{"formula": "Ti2NbPd8", "sg": "C2/m, monoclinic", "xc": "DFT (r2SCAN)", "C_abs/V of a small sphere in water (400–700 nm) [μm²/μm³]": 8.5, "C_abs/V of a small sphere in water (700–1350 nm) [μm²/μm³]": 3.8}
{"formula": "InTiNbO6", "sg": "P-31c, trigonal", "xc": "DFT (r2SCAN)", "O-site V_zz [×10²¹ V/m²]": 4.65, "asymmetry parameter of the electric field gradient at O": 0.31, "magnitude of the O quadrupole coupling constant [MHz]": 2.88, "O NQR frequency ν_NQR (highest line) [MHz]": 0.847}
{"formula": "SrGeV2O8", "sg": "P-3, trigonal", "xc": "DFT (r2SCAN)", "Pugh's ductility index (B/G)": 1.08, "longitudinal sound velocity [km/s]": 4.59, "transverse sound velocity [km/s]": 2.95, "average sound speed v_avg [km/s]": 3.24, "Θ_D [K]": 405, "theoretical minimum κ_L [W m⁻¹ K⁻¹]": 1.0}
{"formula": "NaMg3(HAsO4)2(AsO4)", "sg": "C2/c, monoclinic", "xc": "DFT (r2SCAN)", "E_f [eV per atom]": -1.96}
{"formula": "ScZrSe2", "sg": "Imm2", "xc": "DFT (r2SCAN)", "bare intraband plasma frequency ħω_p [eV]": 2.09, "smallest principal value of unscreened ħω_p [eV]": 1.40, "lowest plasmon excitation energy [eV]": 19.30, "solar absorptance at zero transmittance [%]": 59, "luminous transmittance T_lum for a 10 nm thin film [%]": 38, "hyperbolic bandwidth [eV]": 0.01}
{"formula": "V12Sn3Bi", "sg": "Pmmm, orthorhombic", "xc": "DFT (r2SCAN)", "largest sphere-integrated spin magnetic moment [μ_B]": 0.98}
{"formula": "kusachiite (Bi2CuO4)", "xc": "DFT (r2SCAN)", "average Bader volume per Bi atom [Å³]": 21.0, "average Bader volume per Cu atom [Å³]": 10.6, "average Bader volume per O atom [Å³]": 13.3}
{"formula": "YCu4Si3", "sg": "P4/mmm", "xc": "DFT (r2SCAN)", "hyperbolic bandwidth [eV]": 0.00, "interband ε_2 averaged over 800–2500 nm": 21}
{"formula": "Cd2BeO3", "sg": "Cmc21, orthorhombic", "xc": "DFT (r2SCAN)", "bulk modulus K [GPa]": 138}
{"formula": "LuNiB4", "sg": "Pbam", "xc": "DFT (r2SCAN)", "interband ε_2 at 0.5 eV": 53, "interband ε_2 at 0.75 eV": 41, "interband ε_2 at 1 eV": 24, "interband ε_2 at 1.25 eV": 17, "interband ε_2 at 1.5 eV": 13, "interband ε_2 at 2 eV": 12}
{"formula": "MgNiZn11", "sg": "C2/m", "xc": "DFT (r2SCAN)", "Drude plasma frequency [eV]": 5.91, "r.m.s. Fermi speed [×10⁵ m/s]": 7.85, "ρλ [×10⁻¹⁶ Ω m²]": 12.1, "minimum plasma energy ħω_p [eV]": 5.45, "Drude plasma energy (maximum over directions) [eV]": 6.13, "ρλ product along the best axis [×10⁻¹⁶ Ω m²]": 11.3}
{"formula": "Y3WAl3Ge2", "sg": "P-62m", "xc": "DFT (r2SCAN)", "absolute local spin moment on W including SOC [μ_B]": 0.96}
{"formula": "BaSrAuSi3", "sg": "Fmmm, orthorhombic", "xc": "DFT (r2SCAN)", "mean Bader charge on barium atoms [e]": 1.27, "mean Bader charge on strontium atoms [e]": 1.39, "mean Bader charge on gold atoms [e]": -1.17, "mean Bader charge on silicon atoms [e]": -0.50}
{"formula": "Sb2O5", "sg": "C2/c, monoclinic", "xc": "hybrid DFT (HSE06)", "calculated E_gap [eV]": 2.33, "experimental value": "Sb2O5 (phase not stated): band gap 3.0 eV (anodic passive film on the metal)"}
{"formula": "Rb3OsH7", "sg": "P42/mnm, tetragonal", "xc": "DFT (r2SCAN)", "mean atomic volume [Å³/atom]": 17.2}
{"formula": "CuMnS4", "sg": "P21/c, monoclinic", "xc": "DFT (r2SCAN)", "average Bader volume per Cu atom [Å³]": 11.4, "average Bader volume per Mn atom [Å³]": 11.0, "average Bader volume per S atom [Å³]": 20.1}